[r²SCAN+rVV10] clean Cu(111) surface, TiBr4 adsorbed on a full inhibitor layer of aniline (bound by aniline → C6H6N* + ½ H2; 5.4 per nm²), 1.48 nm² supercell (remark: not checked against measurements): molecular ΔE_ads (negative for binding) = -0.41 eV
[r²SCAN+rVV10] amorphous HfO₂ with 6.7 OH/nm², reaction O-H* + HfCp(NMe2)3 → O-Hf(C5H5)(NMe2)2* + HNMe2 (HfCp(NMe2)3 = (cyclopentadienyl)tris(dimethylamido)hafnium) at a full inhibitor layer of 1,2,4-triazole (bound by triazole + OH* → C2H2N3* + H2O; 4.2 per nm²), less one molecule per cell,, 1.19 nm² supercell (remark: not checked against measurements; a surface atom is drawn up, over an unknown barrier; one patch of a glass that a learned potential made): reaction energy with the products still adsorbed, referenced to the separated reactants = -1.09 eV, overall energy change of reaction from isolated reactants to isolated products = -0.60 eV
[transition-state theory on r²SCAN+rVV10] bare TiN(100) slab, bis(acetylacetonato)dioxomolybdenum adsorbed on a full inhibitor layer of aniline (bound by aniline → C6H6N* + ½ H2; 4.5 per nm²), 1.78 nm² surface unit cell, gas-phase pressure of 10 Pa (remark: not checked against measurements; its electronic state is in doubt; with estimated vibrations): log10 θ_eq of the intact molecule at 250 °C, neglecting reactions = -9.0
[transition-state theory on optB88-vdW//r²SCAN+rVV10] amorphous Al₂O₃ with 7.2 OH/nm², reaction [C6H5N]H* + InMe3 → [C6H5N]InMe2* + CH4 (InMe3 = trimethylindium) at a full inhibitor layer of aniline (bound by aniline + OH* → C6H6N* + H2O; 4.5 per nm²), less one molecule per cell,, 1.11 nm² surface unit cell, gas-phase pressure of 10 Pa (remark: not checked against measurements; one patch of a glass that a learned potential made; the slab has a lower form; with estimated vibrations): common logarithm of the net per-site reaction rate in s⁻¹ at 150 °C, competition from other reactions ignored = -5.1, common logarithm of the net per-site reaction rate in s⁻¹ at 250 °C, competition from other reactions ignored = -4.5, common logarithm of the net per-site reaction rate in s⁻¹ at 350 °C, competition from other reactions ignored = -4.1
[r²SCAN+rVV10] α-cristobalite SiO2(101) with 4.9 OCH3 per nm², reaction Mo(CO)6 → Mo(CO)5* + CO, 1.63 nm² cell: QTAIM charge of the reacting O atom at the transition state = -1.43 e, QTAIM charge of the reacting Mo atom at the transition state = 1.46 e, QTAIM charge of the reacting C atom at the transition state = 1.15 e
[transition-state theory on rev-vdW-DF2//r²SCAN+rVV10] amorphous MoO₃ with 4.1 OH/nm² (model of the native oxide on Mo), (2,4-dimethylpentadienyl)(ethylcyclopentadienyl)ruthenium adsorbed, 1.46 nm² surface unit cell, gas-phase pressure of 10 Pa (remark: not checked against measurements; an electron probably moves on adsorption; its electronic state is in doubt; one patch of a glass that a learned potential made; the adsorbed molecule is an ion): log10 θ_eq of the intact molecule at 250 °C, neglecting reactions = -1.9
[r²SCAN+rVV10] amorphous WO3 with 4.1 OH per nm² (a model of tungsten's native oxide), carrying the product of O-H* + Ru(C6H6)(chd) → O-Ru(C6H6)(chd·H)*, reaction Ru(C6H6)(chd·H)* + H2 → Ru(chd·H)(H2)* + C6H6 (with the co-reactant's H-H bond parted), 1.46 nm² supercell (remark: not checked against measurements; one patch of a glass that a learned potential made): overall energy change of reaction from isolated reactants to isolated products = 0.20 eV
[r²SCAN+rVV10] clean Ru(0001) surface, HfCl4 adsorbed on a full inhibitor layer of butylsilane (bound by SiH3(nBu) → SiC4H10* + H2; 6.3 per nm²), 1.57 nm² supercell (remark: not checked against measurements; the reference layer relaxed to a lower form): molecular ΔE_ads (negative for binding) = -0.36 eV
[transition-state theory on r²SCAN+rVV10] clean W(110) surface, reaction C3H9Si* → CH3* + C2H6Si* at a full inhibitor layer of chlorotrimethylsilane (bound by SiMe3Cl → SiC3H9* + Cl*; 2.0 per nm²), 1.48 nm² supercell (remark: this method missed its lab check on layers' densities and losses; faster ways of decomposing weren't searched; the product can fall back, so it assumes a further step that takes 1 s; the products may lie far above their lowest places; with estimated vibrations): common logarithm of the net per-site reaction rate in s⁻¹ at 150 °C, competition from other reactions ignored = -5.5, common logarithm of the net per-site reaction rate in s⁻¹ at 250 °C, competition from other reactions ignored = -4.5, common logarithm of the net per-site reaction rate in s⁻¹ at 350 °C, competition from other reactions ignored = -3.8, common logarithm of the net per-site reaction rate in s⁻¹ at 450 °C, competition from other reactions ignored = -3.4
[transition-state theory on rev-vdW-DF2//r²SCAN+rVV10] clean Mo(110) surface, MoCl5 adsorbed on a full inhibitor layer of octylphosphonic acid (bound by OctPO3H2 → PC8H18O3* + ½ H2; 5.9 per nm²), less one molecule per cell,, 1.54 nm² surface unit cell, gas-phase pressure of 10 Pa (remark: not checked against measurements; each molecule is taken to wait as the bound ion; the adsorbed precursor is ionized, so this holds only at about one per cell; the reference layer relaxed to a lower form; with estimated vibrations): log10 θ_eq of the intact molecule at 400 °C, neglecting reactions = -3.5
[transition-state theory on rev-vdW-DF2//r²SCAN+rVV10] Si(100)-(2×1), with one NH2 and one H on each dimer, and every NH2 on the same side of the row, reaction [C4H9S]* + MoCl5 → Cl* + [C4H9S]MoCl4 at a full inhibitor layer of butanethiol (bound by BuSH + NH2* → C4H9S* + NH3; 3.4 per nm²), less one molecule per cell,, 1.18 nm² cell, gas at 10 Pa (remark: not checked against measurements; an unconfirmed saddle; with estimated vibrations): common logarithm of the net per-site reaction rate in s⁻¹ at 250 °C, competition from other reactions ignored = -0.3, common logarithm of the net per-site reaction rate in s⁻¹ at 400 °C, competition from other reactions ignored = -0.4, common logarithm of the net per-site reaction rate in s⁻¹ at 550 °C, competition from other reactions ignored = -0.4
[transition-state theory on optB88-vdW//r²SCAN+rVV10] amorphous Si3N4 with 4.3 NH2 and 4.3 NH per nm², reaction N-H* + Ir(MeCp)(chd) → N-Ir(chd)* + MeCpH (Ir(MeCp)(chd) = (1,3-cyclohexadiene)(methylcyclopentadienyl)iridium), 1.16 nm² cell, gas at 10 Pa (remark: r2SCAN+rVV10 missed its lab check on sticking probabilities; a higher saddle may lie on the way; its edge-sharing tetrahedra may be unusually reactive; one patch of a glass that a learned potential made; the slab has a lower form): Arrhenius activation energy of the surface reaction starting from the adsorbed state at 250 °C = 1.65 eV, log10(k/s⁻¹) from the adsorbed state at 250 °C = -3.9, log10 of the reaction probability at 250 °C = -12.7
[transition-state theory on rev-vdW-DF2//r²SCAN+rVV10 (no better than guessing on published processes)] bare Ru(0001) versus bare amorphous HfO2, initial uptake of bis(cyclopentadienyl)ruthenium with no inhibitor, precursor at 10 Pa (remark: this method missed its lab check on sticking probabilities; first steps on ideal surfaces, not a film's selectivity; one patch of a glass that a learned potential made; this approach missed its lab check on selectivity; uptake on Ru(0001) may be too high; uptake on bare HfO2 is rough): base-10 logarithm of the ratio of the uptake rate on Ru(0001) to that on bare HfO₂ at 150 °C = 15.5, base-10 logarithm of the ratio of the uptake rate on Ru(0001) to that on bare HfO₂ at 250 °C = 14.1